{"formula": "V₂AlC", "sg": "No. 160", "xc": "EV93", "theoretical E_gap [eV]": 0.00, "measured": "V2AlC (MAX phase, P63/mmc): band gap 0 eV (a metal, no gap)"}
{"formula": "SrAsH", "sg": "No. 160", "xc": "B1WC", "theoretical direct gap Eg,dir [eV]": 2.425, "median energy of optical excitations [eV]": 5.370}
{"formula": "I₂Br", "sg": "No. 5", "xc": "rev-vdW-DF2", "direction-averaged hole mass mh (harmonic mean) [mₑ]": 0.798}
{"formula": "Mn₇Ru", "sg": "No. 139", "xc": "r2SCAN meta-GGA", "remark": "not the ground state; doubtful", "density [g/cc]": 9.249, "average nearest-neighbor distance ⟨dNN⟩ [Å]": 2.445, "lattice parameter a [Å]": 3.521, "lattice parameter c [Å]": 14.07, "average distance from the Mn site to the atoms in its nearest-neighbour shell [Å]": 2.528}
{"formula": "Ti3V2C3N2", "sg": "I4/mmm", "xc": "r²SCAN+SOC", "remark": "doubtful: it includes the strain energy of another functional's geometry", "formation energy [eV per atom]": -1.22}
{"formula": "TiFeIrZn", "sg": "F-43m", "case": "spins parallel", "xc": "r2SCAN meta-GGA", "density of electronic states g(E) within roughly 0.4 eV on either side of the Fermi level [states/eV per atom]": 0.880, "spin polarization near the Fermi level [%]": -49.18, "max. atomic spin moment ms [μ_B]": 2.552}
{"formula": "C₄H₁₄Cl₂CoN₂O₆", "sg": "No. 14", "xc": "HISS", "direction-averaged hole mass mh (harmonic mean) [mₑ]": 2.293, "max. atomic spin moment ms [μ_B]": 2.728}
{"formula": "Hf₃ZrS₅Te₃", "sg": "No. 156", "xc": "r²SCAN+rVV10", "formation energy [eV per atom]": -1.53}
{"formula": "Nb₅Mn", "sg": "No. 123", "case": "ε_[100] = +1%, uniaxial", "xc": "r2SCAN meta-GGA", "average volume per atom [Å^3/atom]": 16.8}
{"formula": "Sc₃Pt₂Ga", "sg": "No. 71", "case": "-0.5% (010) biaxial strain", "xc": "SCAN+rVV10", "density of electronic states g(E) within roughly 0.2 eV on either side of the Fermi level [states/eV per atom]": 0.517}
{"formula": "CrHfCN", "sg": "No. 160", "xc": "DFT (PBEsol)", "remark": "not the ground state", "formation energy [eV per atom]": -0.84}
{"formula": "YRh₂GaGe", "sg": "No. 129", "case": "keeping the YRh₂GaSi lattice", "xc": "MACE-MPA-0 (machine-learned potential)", "elastic constant C44 [GPa]": 25.21, "VRH Poisson's ratio": 0.410, "longitudinal sound velocity vl (polycrystalline) [km s⁻¹]": 4.711, "transverse sound velocity vt of the polycrystalline aggregate [km s⁻¹]": 1.836, "θD from elastic constants [K]": 239.8}
{"formula": "CdSnAs2", "sg": "Pmm2", "xc": "DFT-LDA", "remark": "doubtful: it includes the strain energy of another functional's geometry", "energy relative to the I-42d ordering [meV per atom]": 24.20}
{"formula": "La₃LuSc₂O₉", "sg": "No. 156", "xc": "SevenNet-0 (machine-learned potential)", "remark": "without LO-TO splitting", "highest phonon wavenumber at q = 0 (without LO–TO splitting) [1/cm]": 687}
{"formula": "SiSe₂", "sg": "No. 72", "case": "at 2 gigapascals", "xc": "TASK", "median energy of optical excitations [eV]": 7.684}
{"formula": "C₂H₈IN", "sg": "No. 12", "xc": "HSE06+D3", "me* [mₑ]": 0.77}